{"compound": "ScZr", "space_group": "P3m1", "system": "W dopant on a Sc site (site 2 of 5), 20% W doping", "method": "r2SCAN meta-GGA", "lattice constant a [Å]": 3.206, "lattice constant c [Å]": 25.26, "mean distance from the doped site to its 12 nearest neighbours [Å]": 3.098, "change in volume per atom [%]": -4.642}
{"compound": "NaAlAsI", "space_group": "Fmmm", "system": "(110) surface, 11.7 Å film", "method": "DFT (PBE)", "surface energy [J/m²]": 0.21}
{"compound": "In2Ga2SSe3", "space_group": "P3m1", "method": "vdW-DF-cx", "remark": "doubtful: it includes the strain energy of another functional's geometry", "formation energy [eV per atom]": -0.56}
{"compound": "CsRbFCl", "space_group": "P4mm", "system": "(110) surface, 9.5 Å film", "method": "HSE03", "ionization energy [eV]": 6.66}
{"compound": "Sc2Al", "space_group": "P63/mmc", "system": "(11-20) slab, d_slab = 4.9 Å", "method": "DFT (PBE)", "work function [eV]": 3.40}
{"compound": "Ag2CuAl2", "space_group": "C2/m", "system": "(001) slab, d_slab = 13.9 Å", "method": "PET-OMat-S (machine-learned potential)", "surface energy [J/m²]": 0.96}
{"compound": "B1 RbCl", "system": "(001) slab, d_slab = 16.7 Å", "method": "DFT (PBE)", "surface energy [J/m²]": 0.10}
{"compound": "TaMoSe4", "space_group": "P-6m2", "system": "neutral H interstitial, calculated in a cell of 24 atoms", "method": "rev-vdW-DF2", "density of states within about 0.4 eV of the Fermi level [states/eV per atom]": 0.270}
{"compound": "BiSbS3", "system": "sheet", "method": "HSE06 hybrid DFT", "ionization energy [eV]": 6.33}
{"compound": "ZnTe", "system": "(10-10)-oriented film, about 7 Å thick, with sulfur in place of the outermost tellurium", "method": "HSE06@PBE", "calculated smallest direct gap [eV]": 2.750}
{"compound": "Si6CSn2Ge3", "space_group": "Cm", "method": "SevenNet-0 (machine-learned potential)", "bulk modulus [GPa]": 68}
{"compound": "ZnSe", "system": "(110)-oriented film, about 12 Å thick, with tellurium in place of the outermost selenium", "method": "HSE06 hybrid DFT", "calculated smallest direct gap [eV]": 2.269}
{"compound": "SiAl2", "space_group": "I4/mmm", "system": "Ni substituting for Al, 1 in 18", "method": "DFT (PBEsol)", "density of states within about 0.4 eV of the Fermi level [states/eV per atom]": 0.398}
{"compound": "CoAl3", "space_group": "P4/mmm", "system": "Zn dopant on a Co site, 1 of 8 replaced", "method": "MACE-MPA-0 (machine-learned potential)", "substitution energy [eV]": 1.23}
{"compound": "Bi2Se3", "space_group": "Pnma", "system": "(100) slab, d_slab = 17.5 Å", "method": "r²SCAN+rVV10", "remark": "doubtful: it includes the strain energy of another functional's geometry", "surface energy [J/m²]": 0.24}
{"compound": "ZrSiO4", "space_group": "F-43m", "system": "(110) slab, d_slab = 11.7 Å", "method": "DFT (PBE)", "mean distance to the nearest neighbour [Å]": 1.683, "distance between the film's outermost nuclei [Å]": 11.13, "shortest distance between two atoms [Å]": 1.550}
{"compound": "LiInTe2", "space_group": "P3m1", "system": "(11-20) slab, d_slab = 4.6 Å", "method": "DFT (PBE)", "mean distance to the nearest neighbour [Å]": 2.706, "distance between the film's outermost nuclei [Å]": 3.122, "shortest distance between two atoms [Å]": 2.671}
{"compound": "AlCu", "space_group": "R-3m", "method": "r²SCAN+D3(BJ)", "calculated band gap [eV]": 0.00, "expt.": "AlCu (body-centered orthorhombic): band gap = 0 eV (metallic, no gap)"}
{"compound": "α-TiNI", "space_group": "Pmmn", "system": "Se dopant on an I site, 1 of 8 replaced", "method": "DFT-LDA", "remark": "doubtful: it includes the strain energy of another functional's geometry", "substitution energy [eV]": 1.41}
{"compound": "Ba2S3", "space_group": "I41md", "method": "GW (G₀W₀@PBEsol)", "calculated band gap [eV]": 2.97}
{"compound": "BaLa2ZrO6", "space_group": "P21/c", "system": "(001) slab, d_slab = 6.0 Å", "method": "DFT (PBEsol)", "electron affinity [eV]": 1.96}
{"compound": "In2Ga3AlSb6", "space_group": "Cm", "method": "r²SCAN+D4", "remark": "doubtful: the gap is so narrow that the bands may be inverted", "electron effective mass [electron masses]": 0.05}
{"compound": "BiSbTe3", "space_group": "P21/m", "system": "free-standing 2D crystal, thickness 1 layer", "method": "HSEsol", "ionization energy [eV]": 5.50}
{"compound": "hcp Co", "space_group": "P63/mmc", "system": "(0001) surface, 17.8 Å film", "method": "DFT (PBEsol)", "surface energy [J/m²]": 2.52, "expt.": "Co (β (HCP), P63/mmc): mean surface energy = 2.1 J/m²"}
{"compound": "CoNi2S4", "space_group": "I41/amd", "system": "Ag dopant on a Co site, 1 of 4 replaced", "method": "DFT (PBE)", "density of states within about 0.4 eV of the Fermi level [states/eV per atom]": 0.571}
{"compound": "Ta5NbN6", "space_group": "P-62m", "system": "(10-10) slab, d_slab = 13.5 Å", "method": "DFT (PBEsol)", "mean distance to the nearest neighbour [Å]": 2.040, "distance between the film's outermost nuclei [Å]": 12.57, "shortest distance between two atoms [Å]": 1.946}
{"compound": "HfTiC2", "space_group": "P4/mmm", "system": "neutral Ti antisite on the Hf site, vs. pure elements, 32 atoms/cell", "method": "MACE-MPA-0 (machine-learned potential)", "formation energy [eV]": 0.31}
{"compound": "Bi", "system": "(11-20)-oriented film, about 9 Å thick, with antimony in place of the outermost bismuth", "method": "DFT (PBEsol)", "work function [eV]": 4.47}
{"compound": "MgZnO2", "space_group": "P3m1", "system": "neutral Mg vacancy (site 2 of 3), calculated in a cell of 36 atoms", "method": "DFT-LDA", "remark": "doubtful: the moment doesn't fit the electron count, so bands are partly filled on this k-mesh", "net spin moment of the cell [μB]": 1.75, "largest spin moment on one atom [μB]": 0.353}
{"compound": "ScInYN3", "space_group": "P-3m1", "system": "C substituting for N (next to 6 In), 16.7% C", "method": "WC", "calculated gap between filled and empty levels [eV]": 0.000}
{"compound": "Ba2TiSnO6", "space_group": "Fm-3m", "method": "DFT-LDA", "calculated band gap [eV]": 2.88}
{"compound": "fluorite-type CoSi2", "system": "(111) slab, d_slab = 6.2 Å", "method": "PET-OMat-S (machine-learned potential)", "surface energy [J/m²]": 1.28}